a single Mn adatom on Ta(110) by RPBE (remark: the same calculation in r2SCAN+rVV10 missed its lab check on barriers) → activation energy for adatom hopping along the easiest direction 0.333 eV
single adsorbed Cu atom on Cu(111) surface-alloyed with Mo to 25% of the top layer by RPBE (remark: not checked against measurements; the added element's arrangement is assumed) → activation energy for adatom hopping along the easiest direction 0.131 eV, energy barrier for the exchange mechanism with a surface atom 0.491 eV
Pd adatom on Pd(1 ML)/Ru(0001), pseudomorphic by RPBE (remark: not checked against measurements; the added element's arrangement is assumed) → activation energy for adatom hopping along the easiest direction 0.074 eV
single Rh atom adsorbed on Ti(0001) by r²SCAN+rVV10 (remark: this method missed its lab check on barriers) → activation energy for adatom hopping along the easiest direction 0.217 eV
single Ru adatom on the Mo(110) surface whose outermost layer is one-quarter Zn by DFT (PBEsol) (remark: not checked against measurements; the added element's arrangement is assumed) → activation energy for adatom hopping along the easiest direction 1.225 eV, energy barrier for the exchange mechanism with a surface atom 0.909 eV
single W adatom on a pseudomorphic Nb monolayer on W(110) by r²SCAN+rVV10 (remark: not checked against measurements; functionals disagree on its spin; the added element's arrangement is assumed) → activation energy for adatom hopping along the easiest direction 0.433 eV
single adsorbed Rh atom on Rh(111) surface-alloyed with Al to 25% of the top layer by r²SCAN+rVV10 (remark: not checked against measurements; the slab's magnetism may be an artefact; the added element's arrangement is assumed) → activation energy for adatom hopping along the easiest direction 0.317 eV
lone Pt ad-atom directly on InP(110), with no layer in between by HSE06//r²SCAN+rVV10 (remark: the same calculation in r2SCAN+rVV10 missed its lab check on barriers; the adatom is metastable, as it's lower once it enters or rearranges the surface; it may sink or react before it hops) → activation energy for adatom hopping along the easiest direction 0.750 eV, activation energy for adatom hopping in the second easiest direction 0.985 eV
a single Al adatom on monolayer MoS2 under 1.5% of biaxial tension by HSE06//r²SCAN+rVV10 (remark: the same calculation in r2SCAN+rVV10 missed its lab check on barriers; the program warned about an electronic state; may depend on the cell and k-mesh) → activation energy for adatom hopping along the easiest direction 0.250 eV